Ni$_3$MgLa$_3$ (space group Cmcm) by r2SCAN meta-GGA => ρλ product along the least favorable axis 23.5 ×10⁻¹⁶ Ω m²
AlGaZn$_2$Ca (space group Imm2) by r2SCAN meta-GGA => Re(ε) at 633 nm 5.3, imaginary permittivity ε″ at 633 nm 22